We ran TPSS on YScP2O8 in I-4m2 and found that its conduction-band effective mass is 3.19 m_0.

When Be3ZnSTeSe2 in Cm is calculated with PW91, the conduction-band effective mass is 0.30 m_0.

We ran DFT-PBEsol on CsRbPtI6 in F-43m and found that its conduction-band effective mass is 0.31 m_0.

When MgZn2CdO4 in Pm is calculated with PBEsol+U, the conduction-band effective mass is 0.20 m_0.

When Ca2AsCl in P3m1 is calculated with MS2, the conduction-band effective mass is 0.36 m_0.

When SnGeSi2O8 in P1 is calculated with DFT-r2SCAN, the conduction-band effective mass is 0.67 m_0.

We ran r²SCAN+rVV10 on a sheet of GeH (germanium monohydride) in P-3m1 (3 layers) and found that its conduction-band effective mass is 0.06 m_0.

When ZrSiO4 in I41/amd is calculated with DFT-PBE, the conduction-band effective mass is 2.78 m_0.

When a sheet of SnZrF6 in P2/c (2 layers) is calculated with rev-vdW-DF2, the conduction-band effective mass is 0.91 m_0.

When ordered In0.5Ga0.5Se in P63mc is calculated with r²SCAN+D4, the conduction-band effective mass is 0.13 m_0.

We ran DFT-r2SCAN on a sheet of ScAgP2S6 in P-31c (2 layers) and found that its conduction-band effective mass is 2.86 m_0.

When ordered Sn0.5Ge0.5S2 in P2/m is calculated with PBE+D3(BJ) (remark: doubtful), the conduction-band effective mass is 0.51 m_0.

When Lu2TaNbO8 in P2 is calculated with DFT-r2SCAN, the conduction-band effective mass is 4.01 m_0.

We ran DFT-PBEsol on Al5PAs3Sb in Cm (remark: doubtful) and found that its conduction-band effective mass is 0.32 m_0.

We ran DFT-PBEsol on Sc2Ga2SiO8 in C2/m and found that its conduction-band effective mass is 0.57 m_0.

We ran rSCAN on Cd2GeSiO6 in R3 and found that its conduction-band effective mass is 0.25 m_0.